Calculated properties

DFT-r2SCAN predicts that the point defect V_Ca (q = 0) (3-fold site) in Ca5Bi3 in P63/mcm (32-atom cell) has a density of states within about 0.4 eV of the Fermi energy of 0.190 states/eV per atom.
DFT-PBEsol gives a (100) surface slab of Au2InSn (about 8 Å thick ({11-20} on the underlying hexagonal axes)) a computed band gap of 0.00 eV.